Cl on O's site in amorphous InGaZnO4 (cooled at 270 K/ps), at an O site originally bonded to Zn at 1.87 Å, Zn at 1.98 Å, In at 2.08 Å, In at 2.22 Å, Fermi level at the conduction band minimum, against ½Cl2 and ½O2 | DFT (r2SCAN) (remark: a learned potential made the glass; not checked against measurements; one site in one model; includes a lasting rearrangement of the glass) | energy required to form the defect in charge state +1 1.38 eV | energy required to form the defect in charge state -1 2.25 eV
Ru(10-11) with adsorbed CH3C(O)2CHC(CH3)O | rev-vdW-DF2 (remark: this method missed its lab check) | reaction energy to form it from the gases CH4, H2O and H2 3.27 eV
Mo(321) with adsorbed CNH2 | optB88-vdW//rev-vdW-DF2 (remark: the same calculation in rev-vdW-DF2 missed its lab check) | reaction energy to form it from the gases CH4, NH3 and H2 0.42 eV